Simulation summary

Within transition-state theory on PBEsol with r2SCAN+rVV10's prefactor, Ti/Au(100) (single adatom) (remark: the same calculation in r2SCAN+rVV10 missed its lab check on barriers; the adatom is metastable, as it's lower once it enters or rearranges the surface; functionals disagree on its spin) is found to have a rate per path of hopping in the easiest direction (25 °C) of 6.3e-09 s⁻¹, a rate per path of hopping in the easiest direction (100 °C) of 0.00010 s⁻¹, a rate per path of hopping in the easiest direction (250 °C) of 6.1 s⁻¹ and a rate per path of hopping in the easiest direction (400 °C) of 2700 s⁻¹.
Within transition-state theory on PBEsol with r2SCAN+rVV10's prefactor, Cu/Ag(111) (single adatom, 1.5% biaxial compression) (remark: not checked against measurements; only a scale, as the barrier is under 3 kT) is found to have a rate per path of hopping in the easiest direction (100 °C) of 1.6e+11 s⁻¹, a rate per path of hopping in the easiest direction (250 °C) of 3.2e+11 s⁻¹ and a rate per path of hopping in the easiest direction (400 °C) of 4.9e+11 s⁻¹.
an isolated W adatom on 2 ML of pseudomorphic Pd on Ru(0001) was studied in transition-state theory on RPBE (remark: not checked against measurements; the added element's arrangement is assumed; the prefactor is assumed, and may be tenfold off), where its rate per path of hopping in the easiest direction (25 °C) equals 6.3e+09 s⁻¹, its rate per path of hopping in the easiest direction (100 °C) equals 3.2e+10 s⁻¹, its rate per path of hopping in the easiest direction (250 °C) equals 2.1e+11 s⁻¹ and its rate per path of hopping in the easiest direction (400 °C) equals 6.6e+11 s⁻¹.